Simulation summary

HSE06 predicts that MoTa₂W₃ (Cmm2, no. 35) has a calculated band gap of 0.00 eV. BEEF-vdW gives β-MoGe₂ a calculated band gap of 0.00 eV. Experimentally, MoGe2 (phase not stated) has a band gap of 0 eV (metallic, no gap). PBEsol gives LiMgHgSb (F-43m) (on the lattice of LiMgHgBi) a calculated band gap of 0.27 eV. HSE06 predicts that In2Al2P3Sb (Pmm2) (on the lattice of In2Al2P3As) has a calculated band gap of 1.07 eV.